Crystal, Case, Functional, Remark, "Formation plus migration energy for long-range diffusion, from the lowest-energy site, charge state +1 [eV]"
H_i in a-InGaZnO₄, "realization no. 7 of the 168-atom cell, electron chemical potential at the CBM, atomic reference ½H₂", HSE06 (relaxed in HSE06), "a learned potential made the glass; the activation energy is too high, to judge by measurements", 0.25